According to r²SCAN, LaBrI2(001) surface (space group P21/m) (15.0 Å thick layer) has an electron affinity of 3.98 eV.
According to PBEsol+D3(BJ), rubidium hydrosulfide(010) surface (space group P21/m) (10.1 Å thick layer) has an electron affinity of 1.46 eV.
According to r²SCAN, a sheet of Mo2Se3Te (space group C2/m) (1 layer) (remark: doubtful) has an electron affinity of 4.06 eV.
At the HISS level, Sn2BeMgAs4(100) surface (space group I-4) (8.7 Å thick layer) shows an electron affinity of 3.69 eV.
According to HISS, the (010) surface of Rb2HOBr (space group P21/m) (8.8 Å film) has an electron affinity of 1.12 eV.
According to MS-B86bl, the (11-20) surface of Ca2BiSb (space group R3m) (9.8 Å film) has an electron affinity of 3.61 eV.
At the LDA level, a 2D sheet of germanium monoxide (space group Imm2) (1 monolayer) shows an electron affinity of 3.25 eV.
According to HSE06+D3, a 2D sheet of GeSSe (space group Pmm2) (3-layer) (remark: doubtful) has an electron affinity of 3.70 eV.
According to rVV10, a sheet of CdSn2O2Br2 (space group C2/m) (1 layer) has an electron affinity of 3.57 eV.
At the rev-vdW-DF2 level, ordered In0.4Ga0.6P0.2Sb0.8(11-20) surface (space group R3m) (8.7 Å thick layer) shows an electron affinity of 3.95 eV.
At the PBEsol level, SnCs2BrI3(100) surface (space group Immm) (11.5 Å thick layer) shows an electron affinity of 3.28 eV.
At the r2SCAN+D3(BJ)-ATM level, Te replacing S (Te_{S}) (site 1 of 3) in a sheet of ordered HfPtS1.5Se2.5 (1-in-9 replacement) shows an electron affinity of 5.01 eV.
At the HSE06@PBE level, a 2D sheet of ordered W0.5Mo0.5S0.5Se1.5 (space group P21/m) (2-layer) shows an electron affinity of 3.34 eV.
According to r²SCAN, GeSi2(001) surface (space group Pmna) (film thickness: 8.3 Å, termination: H) has an electron affinity of 3.55 eV.
According to r2SCAN+rVV10, a neutral Cl vacancy (V_{Cl}) in a sheet of CaO4Cl2 (supercell of 28 atoms) (remark: doubtful) has an electron affinity of 3.22 eV.
At the HSE06 level, ordered Sn0.5Ge0.25Si0.25O2(100) surface (space group Imm2) (9.7 Å thick layer) shows an electron affinity of 5.24 eV.
According to r²SCAN, TiAg2MgSe4(100) surface (space group I-4) (8.9 Å thick layer) has an electron affinity of 4.84 eV.
Experiment gives Y2O3 (Ia-3) an electron affinity of 1.84 eV. According to r2SCAN+rVV10, monoclinic yttrium oxide(001) surface (space group C2/m) (22.5 Å thick layer) has an electron affinity of 1.40 eV.
At the HSE06 level, a (100) film of ScIn4N5 (about 7 Å thick ({310} on the underlying cubic axes), with Y for the outermost In) shows an electron affinity of 2.61 eV.
At the WC level, Hg3S2Se(11-20) surface (space group P3m1) (8.4 Å thick layer) (remark: doubtful: the cells may differ in a second way, such as a distortion that only some of them made, so their differences needn't come from the stated change) shows an electron affinity of 4.40 eV.
At the PBEsol level, ZrMgN2(100) surface (space group Pnma) (9.6 Å thick layer) shows an electron affinity of 2.37 eV.
At the r²SCAN level, the (11-20) surface of AcTlSe2 (space group R-3m) (6.8 Å film) shows an electron affinity of 2.82 eV.
According to PBEsol, HgCsBrI2(010) surface (space group P21/m) (6.7 Å thick layer) has an electron affinity of 3.61 eV.
At the HSEsol level, the (100) surface of Cs2N3Br (space group P4/mbm) (12.5 Å film) shows an electron affinity of 0.93 eV.
In experiments on CdTe (cubic, F-43m), the electron affinity is 4.28 eV. According to PBEsol, cadmium telluride(001) surface (space group Pnma) (15.3 Å thick layer) has an electron affinity of 4.27 eV.
Measurements on SnSe2 (P-3m1) find an electron affinity of 5.18 eV (n-type). According to r²SCAN, a 2D sheet of tin diselenide (space group R-3m) (2-layer) has an electron affinity of 5.37 eV.
At the r²SCAN level, bismuth vanadate(010) surface (space group Pbcn) (17.8 Å thick layer) shows an electron affinity of 4.85 eV.
According to HSE06, barium zincate(010) surface (space group Pna21) (7.3 Å thick layer) has an electron affinity of 1.33 eV.
According to mTASK, ordered In0.25Ga0.25Al0.5P(100) surface (space group I-42m) (13.9 Å thick layer) has an electron affinity of 3.48 eV.
At the PBEsol level, Al2Ga2NP3(11-20) surface (space group R3m) (5.5 Å thick layer) shows an electron affinity of 4.75 eV.
According to PBEsol, BiAuSr(11-20) surface (space group P63mc) (7.2 Å thick layer) has an electron affinity of 3.70 eV.
As measured, ZrO2 (phase not stated) has an electron affinity of 2.4 eV. At the HISS+SOC level, zirconia(001) surface (space group C2/m) (13.0 Å thick layer) shows an electron affinity of 3.25 eV.